formula & symmetry & case & method & remark & result \\
\hline
HfZrO$_{4}$ & No. 7 & N–Y complex (N$_{\mathrm{O}}$–Y$_{\mathrm{Zr}}$), polar orthorhombic phase, alternating Hf/Zr (001) layers, charge state 0, O site coordinated by 2 Hf (2.04–2.13 Å) and 1 Zr (2.17 Å) & DFT-r2SCAN & such values missed their lab check, which had only other elements; the frozen core may make Hf's shifts 10 to 20% too large & initial-state Hf 4f binding-energy shift from the perfect crystal (one atom 2.6 Å from the defect's centre) -0.30 eV; initial-state Hf 4f binding-energy shift from the perfect crystal (one atom 2.8 Å from the defect's centre) -0.19 eV \\
monoclinic HfO$_{2}$ & No. 14 & S–Ta complex (S$_{\mathrm{O}}$–Ta$_{\mathrm{Hf}}$), charge state +1, at the O site coordinated by 3 Hf at 2.04–2.14 Å & DFT-r2SCAN & such values missed their lab check, which had only other elements; the frozen core may make Hf's shifts 10 to 20% too large & initial-state Hf 4f binding-energy shift from the perfect crystal (mean over 2 atoms 3.0 Å from the defect's centre) 0.29 eV; initial-state Hf 4f binding-energy shift from the perfect crystal (one atom 3.3 Å from the defect's centre) 0.36 eV; initial-state Hf 4f binding-energy shift from the perfect crystal (one atom 3.4 Å from the defect's centre) 0.12 eV; initial-state Hf 4f binding-energy shift from the perfect crystal (one atom 4.3 Å from the defect's centre) 0.34 eV \\